Computed values

* GaSc3SeTe5 (Pm, No. 6): r2SCAN (remark: doubtful: it includes the strain energy of another functional's geometry) energy of formation -1.19 eV/atom
* In2O3 (Pbcn): PBE energy of formation -1.53 eV/atom; vs experiment: In2O3 (cubic, Ia-3): formation enthalpy -925.79 kJ/mol, or -1.919 eV/atom (298.15 K)
* AgFeAs (P4/nmm, No. 129): SevenNet-l3i5 (machine-learned potential) (remark: doubtful: it relaxed to a cell whose proportions differ from the given one's by over 8%) energy of formation -0.01 eV/atom
* β-InGaO3: PBE energy of formation -1.72 eV/atom
* Pt4Te3SSe4, two-dimensional (2D) nanosheet: PBEsol energy of formation -0.33 eV/atom
* RuCoNiAl3 (P3m1, No. 156): MACE-MPA-0 (machine-learned potential) energy of formation -0.64 eV/atom
* Mg3ZnSn2O8 (R-3m, No. 166): r²SCAN+D3(BJ)-ATM energy of formation -2.30 eV/atom
* copper(II) selenide (Pmmn, No. 59), two-dimensional (2D) nanosheet, 1 ML: LDA energy of formation -0.01 eV/atom
* Ni3In2Bi2 (C2/m): PET-OMat-S (machine-learned potential) energy of formation -0.05 eV/atom
* TaTi2Se6 (C2/m), sheet, 1 layer: r²SCAN+SOC (remark: doubtful: it includes the strain energy of another functional's geometry) energy of formation -1.16 eV/atom
* NbMoReS6 (Cm, No. 8): PBE (remark: doubtful: it includes the strain energy of another functional's geometry) energy of formation -0.91 eV/atom
* hafnium trisulfide (P21/m, No. 11), two-dimensional (2D) nanosheet, 1 ML: PET-OMAD-S (machine-learned potential) (remark: doubtful: it includes the strain energy of another functional's geometry) energy of formation -1.27 eV/atom
* Si2GeSn (R3m, No. 160): PBEsol energy of formation 0.10 eV/atom
* vanadium digermanide (P6222, No. 180): PET-OMat-S (machine-learned potential) energy of formation -0.16 eV/atom
* InGaSb2 (P3m1): PET-MAD-S 1.6 (machine-learned potential) energy of formation -0.20 eV/atom
* WMoNi4 (C2/m, No. 12): PET-OMat-S (machine-learned potential) energy of formation -0.09 eV/atom
* In2AlNAs2 (Imm2): PBEsol (remark: doubtful: it includes the strain energy of another functional's geometry) energy of formation -0.21 eV/atom
* Fe3RuZn2Ge2 (I4mm, No. 107): PBEsol (remark: doubtful: it includes the strain energy of another functional's geometry) energy of formation -0.01 eV/atom
* YInGeMoS8 (I-4m2, No. 119): PBEsol energy of formation -0.58 eV/atom
* Pb3SiGe2Cl18 (R32, No. 155): r²SCAN+D3(BJ) (remark: doubtful: it includes the strain energy of another functional's geometry) energy of formation -1.14 eV/atom
* Mg4ZnO5 (I4/m): SevenNet-l3i5 (machine-learned potential) energy of formation -2.43 eV/atom
* titanium monosilicide (Cmmm, No. 65): PBE energy of formation -0.53 eV/atom; vs experiment: TiSi (Pnma): formation enthalpy -164.6 kJ/mol, or -0.853 eV/atom (298 K)
* K2AuSb (Cmcm): PBE energy of formation -0.52 eV/atom
* Ga4Se2STe3 (Cm, No. 8): LDA (remark: doubtful: it includes the strain energy of another functional's geometry) energy of formation -0.26 eV/atom
* InGa3Al4P6As2 (Cm): PET-OMAD-S (machine-learned potential) energy of formation -0.42 eV/atom
* Rh3Te2 (Cmcm): PBEsol energy of formation -0.27 eV/atom
* Ag2CuSn (Pmmn, No. 59): RPBE energy of formation 0.06 eV/atom
* GaAlAsP (Cm): PBE (remark: doubtful: it includes the strain energy of another functional's geometry) energy of formation -0.46 eV/atom
* HZO (P21/c, No. 14): SevenNet-0 (machine-learned potential) energy of formation -3.45 eV/atom
* AlGaP2 (Cm, No. 8): r²SCAN+rVV10 (remark: doubtful: it includes the strain energy of another functional's geometry) energy of formation -0.62 eV/atom
* titanium orthosilicate (P2, No. 3): PBE (remark: doubtful: it includes the strain energy of another functional's geometry) energy of formation -2.83 eV/atom
* Pb4TeSSe2 (I4/mmm, No. 139): PET-OMat-S (machine-learned potential) energy of formation -0.50 eV/atom